First-principles data

| formula | functional | result |
|---|---|---|
| oxygen adsorbed on +7%-strained Al(111) with a subsurface Li layer | PET-MAD (a learned potential) | E_ad of O at 1/4 ML coverage -5.37 eV; differential E_ad of O (θ from 1/4 to 1/2 ML) -5.68 eV; adsorption energy of oxygen on increasing the coverage from 1/2 to 1 ML -6.47 eV; perpendicular stretch frequency ν_⊥ of O adatoms at 1/4 ML 271 cm^-1 |
| second variant of the Σ17(410) grain boundary in tungsten with boron occupying interstice 2 | r²SCAN (our DFT code, on a learned potential's structure) | specific resistance 1.152 fΩ m² |
| insertion of SiH2 into the H3Si–SiH2CH3 bond | OrbMol (a learned potential, on PBE0 structures) | activation barrier for insertion 0.58 kJ mol⁻¹; energy change of the reaction -220.82 kJ mol⁻¹; singlet–triplet splitting of the attacking species 95.86 kJ mol⁻¹ |
| insertion of GeH(CH3) into the H3C–SiH3 bond | OrbMol (a learned potential, on PBE0 structures) | activation barrier for insertion 64.04 kJ mol⁻¹; energy change of the reaction -149.64 kJ mol⁻¹; singlet–triplet splitting of the attacking species 106.73 kJ mol⁻¹ |
| monolayer V/Ru(0001) surface with adsorbed oxygen | PET-MAD (a learned potential) | E_ad of O at 1/4 ML coverage -6.56 eV; differential E_ad of O (θ from 1/4 to 1/2 ML) -6.06 eV; adsorption energy of oxygen on increasing the coverage from 1/2 to 1 ML -5.25 eV; perpendicular stretch frequency ν_⊥ of O adatoms at 1/4 ML 529 cm^-1 |
| a Σ19(116) grain boundary in Cu with C in hole 1 and C for its roomy atom | PET-MAD (a learned potential, grain ang: 18, relaxed ang: 12) | segregation energy normalized by the number of defects -1.17 eV; E_GB -0.166 J/m2; GB excess volume 0.584 Å |
| sample 11 of silicon contacted by amorphous Ti0.50Si0.50 with the Si atom at site 1 of plane 1 (adjacent to 3 Ti and 3 Si) replaced by In | r²SCAN (VASP, relaxed) | energy change on segregation from the bulk -1.53 eV; electron SBH shift 0.0245 eV; dopant-induced volume change 7.42 Å3 |
| Mo Σ5(210) grain boundary with substitutional S at the tight site | PET-MAD (a learned potential) | segregation energy normalized by the number of defects -1.91 eV; E_GB 0.566 J/m2; GB excess volume 0.852 Å |
| Ge hopping along O-Si⁴⁺-NH(for O) at a Si(001)/SiO2 interface, model A (around 19: Si-O-Si 144° and 155°) | PET-MAD (a learned potential) | defect formation energy relative to the atom in c-Si 3.04 eV; reaction energy of the hop 0.700 eV |
| palladium migration via Si³⁺–Si³⁺–O in Si(001)/SiO2 interface model B (entry 1, d(Si–Si) = 2.26 Å, ∠Si–O–Si = 123°) | PET-MAD (a learned potential) | reaction energy of the hop 2.17 eV; E_mig 2.24 eV |
| Σ = 3 (111) boundary in molybdenum (form II) | PET-MAD (a learned potential) | E_GB 2.15 J/m2; GB excess volume 0.215 Å |
| sample 10 of silicon contacted by amorphous Ti0.50Si0.50 with the Si atom at site 2 of plane 1 (adjacent to 2 Ti and 2 Si) replaced by Sb | a tunnelling model on r²SCAN (VASP, relaxed) | common logarithm of the specific contact resistance ρ_c in Ω·cm² -9.39 |
| Ge hopping along O-Si⁴⁺-O at a Si(110)/SiO2 interface, model A (around 8: Si-O-Si 129° and 153°) | HSE06 | defect formation energy relative to the atom in c-Si 3.84 eV; reaction energy of the hop -0.100 eV; E_mig 0.469 eV |
| Cu Σ27(115) GB with S segregated to interstitial position 1 | PET-MAD (a learned potential) | segregation energy normalized by the number of defects -0.161 eV; E_GB 0.622 J/m2; GB excess volume 1.12 Å |
| Ru (10-13) grain boundary with substitutional S at the loose site in a 2-fold supercell | PET-MAD (a learned potential) | segregation energy normalized by the number of defects -0.0265 eV; GB excess volume 0.463 Å |
| a Σ11(113) grain boundary in Cu with O in hole 1 and O in hole 2, in a 2-fold cell | r²SCAN (VASP, on a learned potential's structure, mesh ang: 32) | segregation energy normalized by the number of defects -0.75 eV; E_GB -0.767 J/m2 |
| O hopping along Si²⁺-O-Si³⁺ at a Si(001)/SiO2 interface, model B (across 24: Si-O-Si 152°) at +7.5% strain | PET-MAD (a learned potential) | reaction energy of the hop 0.000 eV; E_mig 0 eV |
| Si hopping along C(for Si²⁺)-O-Si⁴⁺ at a Si(110)/SiO2 interface, model D (across 18: Si-O-Si 140°) | PET-MAD (a learned potential) | defect formation energy relative to the atom in c-Si 0.885 eV; reaction energy of the hop 2.79 eV |
| arsenic diffusion hop along Si³⁺-O-Si³⁺ bridge 21 (∠Si-O-Si = 146°) of a rough SiO2/Si(001) interface | HSE06 (CP2K, on a learned potential's structure) | defect formation energy relative to the atom in c-Si 4.26 eV; E_mig 0 eV |
| O on W(110) under +1% strain | r²SCAN (VASP) | E_ad of O at 1/4 ML coverage -4.37 eV; Φ(1/4 ML) − Φ(clean) -0.031 eV |
| monolayer Rh/Au(111) surface with adsorbed oxygen | r²SCAN (our DFT code) | E_ad of O at 1/4 ML coverage -3.43 eV; Φ(1/4 ML) − Φ(clean) 0.10 eV |
| a (10-11) grain boundary in Ru with O in hole 1 | LDA (CP2K, unrelaxed, minimal basis) | specific resistance 0.4989 fΩ m² |
| the insertion of GeCl2 into ClH2Si-Cl | OrbMol (a learned potential, on PBE0 structures) | precursor complex binding energy 22.97 kJ mol⁻¹; energy change of the reaction -29.19 kJ mol⁻¹ |
| O on Mg(0001) under -3% strain | PET-MAD (a learned potential) | E_ad of O at 1/4 ML coverage -5.44 eV; differential E_ad of O (θ from 1/4 to 1/2 ML) -5.66 eV; adsorption energy of oxygen on increasing the coverage from 1/2 to 1 ML -5.44 eV; perpendicular stretch frequency ν_⊥ of O adatoms at 1/4 ML 270 cm^-1 |
| boron replacing silicon at site 1 (surrounded by 1 Ge and 3 Si) in atomic layer 5 of sample 4 of an amorphous Ti0.33(Si,Ge)0.67 contact on Si0.5Ge0.5 | r²SCAN (VASP, relaxed, k points: 6) | energy change on segregation from the bulk -0.302 eV; electron SBH shift 0.900 eV; dopant-induced volume change -11.5 Å3 |
| sample 15 of silicon contacted by amorphous Ti0.50Si0.50 with the Si atom at site 4 of plane 2 (adjacent to 1 Ti and 4 Si) replaced by B | r²SCAN (VASP, unrelaxed) | energy change on segregation from the bulk -0.47 eV; electron SBH shift 0.267 eV |
| O2 on 1 ML Zn/Os(0001) (clean surface, -4.9% strain) | PET-MAD (a learned potential) | O2 dissociation activation energy E_a 0.00 eV; E_ads(O2, dissociative) -5.67 eV |
| oxygen adsorbed on Ru(0001) with a subsurface Rh layer | the mean of r²SCAN and BEEF-vdW | E_ad of O at 1/4 ML coverage -2.89 eV; differential E_ad of O (θ from 1/4 to 1/2 ML) -2.46 eV; adsorption energy of oxygen on increasing the coverage from 1/2 to 1 ML -1.77 eV; Φ(1/4 ML) − Φ(clean) 0.24 eV; perpendicular stretch frequency ν_⊥ of O adatoms at 1/4 ML 475 cm^-1; energy cost of switching the first and second atomic layers with O on the surface 0.065 eV per atom |
| (20-23) grain boundary in Ru with O in hole 1 and O in hole 2 and C in hole 3 and O for its tight atom | PET-MAD (a learned potential) | segregation energy normalized by the number of defects -1.30 eV; E_GB -1.25 J/m2; GB excess volume 1.08 Å |
| a-SiO2 model C with S migrating around site 38 along O-Si(IV)-O (Si-O-Si = 127° and 138°) | PET-MAD (a learned potential) | defect formation energy relative to the atom in c-Si 2.06 eV; reaction energy of the hop 0.450 eV |
| a-Ti0.33Si0.67/Si (contact sample 4, dopant: S_Si, plane 1, site 2, NN: 4 Si) | r²SCAN (VASP, relaxed) | energy change on segregation from the bulk -1.39 eV; electron SBH shift -0.372 eV; dopant-induced volume change 1.46 Å3 |
| H2(H3SiO)Si–OCF3 + 2 HF | OrbMol (a learned potential, on PBE0 structures) | activation energy 0.391 eV; energy of reaction -0.368 eV |